Crystal	Symmetry	System	Method	Result
IrGe4	P3_121, trigonal	-1% uniaxial strain along [11-20]	r2SCAN+SOC	density of states within about 0.4 eV of the Fermi level 0.210 states/eV per atom
Zr2MnRh	P4/mmm, tetragonal	P4/mmm order with 67% unlike pairs	r2SCAN	density of states within about 0.4 eV of the Fermi level 0.538 states/eV per atom; energy relative to the P4/mmm order with 33% unlike pairs 51.75 meV/atom
Ti2Si2MoC5	P3m1, trigonal	P3m1 order with 25% unlike pairs	BLYP	density of states within about 0.4 eV of the Fermi level 0.326 states/eV per atom
TaNbC2	P2/m, monoclinic	P4/mmm order	PBEsol	density of states within about 0.4 eV of the Fermi level 0.337 states/eV per atom; energy relative to the P2/m order 1.388 meV/atom
Zr2RhCo	R-3m, rhombohedral	-	PBEsol	density of states within about 0.4 eV of the Fermi level 0.928 states/eV per atom; largest spin moment on one atom 0.827 μB
Sr4Pd8Bi3Sb	Fmm2	+3% biaxial strain in the (010) plane	PBEsol	density of states within about 0.4 eV of the Fermi level 0.469 states/eV per atom; energy relative to the unstrained cell 12.28 meV/atom; mean in-plane stress, positive in tension 2.665 GPa
CoPtZnO4	Imma	-	r2SCAN	density of states within about 0.4 eV of the Fermi level 0.358 states/eV per atom; spin polarisation near the Fermi level -78.40 %; largest spin moment on one atom 2.714 μB
ScB12	Fm-3m	-	BEEF-vdW	density of states within about 0.4 eV of the Fermi level 0.082 states/eV per atom
ZnMoN2	P-3m1, trigonal	-	HISS	density of states within about 0.4 eV of the Fermi level 0.242 states/eV per atom
TaNb7N4	P3m1	-	mBEEF	density of states within about 0.4 eV of the Fermi level 0.434 states/eV per atom
monoclinic MoTe2	-	at 2 GPa	r2SCAN+D3(BJ)	density of states within about 0.4 eV of the Fermi level 0.337 states/eV per atom
Ti5NbIr6	Immm, orthorhombic	on the lattice of Ti5NbCo6	rVV10	density of states within about 0.4 eV of the Fermi level 0.540 states/eV per atom
CuRh5Al9	R3	-	HSE06	density of states within about 0.4 eV of the Fermi level 0.341 states/eV per atom
MoWZr2S8	P3m1, trigonal	-	LDA	density of states within about 0.4 eV of the Fermi level 0.226 states/eV per atom
Pt3Ni5Ge3Si5	Cm, monoclinic	at 9 GPa	r2SCAN	density of states within about 0.4 eV of the Fermi level 0.282 states/eV per atom
BaSrMg5Hg5	Pmmm	on the lattice of BaSrMg5Ag5	r2SCAN	density of states within about 0.4 eV of the Fermi level 0.459 states/eV per atom